First-principles data

When monoclinic RuCoSi2 [No. 4] is calculated with r2SCAN, the theoretical band gap is 0.00 eV.